Calculated properties

- diamond cubic Si [Fd-3m], Se on Si's site next to a vacancy of Si, charge 0, spin 1, about C3v symmetry, nucleus: Si with 4 Si at 2.36 Å, 3.96 Å from the atom with the most spin, mean of 3 alike: DD-PBE0 on HSE06 geometries (remark: the ground state is unsure) net spin on the atom (in its Voronoi cell) 0.025 electrons